Calculated properties

Calculations on a (010)-oriented slab of Ag1 Au4 Sn1 (thickness: approx. 13 Å, indexing: ordered cell, substitution: Pd for outermost Au) with HSE06 yield a work function of 4.42 eV.

With HSEsol, we obtain for a neutral Se-on-Pt antisite in a sheet of HfSnPtSe6 (36-atom cell) an ionization energy of 6.42 eV.